Calculated properties

hexagonal Ta₄GeB₂As (P-6m2, #187) by r2SCAN -> unscreened plasma energy of free electrons 3.74 eV, least unscreened plasma energy over polarisations 3.00 eV, lowest plasmon 21.21 eV, sunlight absorbed by an opaque piece 47 %, daylight through a 10 nm film 26 %, width of hyperbolic range 0.00 eV
orthorhombic Y₆AuZn₅ intermetallic (Cmmm, #65) by r2SCAN -> unscreened plasma energy of free electrons 3.35 eV, least unscreened plasma energy over polarisations 3.14 eV, lowest plasmon 12.59 eV, sunlight absorbed by an opaque piece 47 %, daylight through a 10 nm film 29 %, width of hyperbolic range 0.00 eV